Simulation summary

| Formula | Symmetry | System | Functional | Calculated band gap [eV] | lab value |
|---|---|---|---|---|---|
| AgBi2Ni | #164 | - | HSE06 | 0.00 | - |
| MgSO4 | I-4 | - | LDA | 5.63 | - |
| 2H-tin(IV) sulfide | - | (10-10) biaxial strain, ε = +0.8% | r²SCANh | 2.45 | unstrained SnS2 (P-3m1): band gap = 2.31 eV |
| B5CZr6 | #123 | - | PBEsol | 0.00 | - |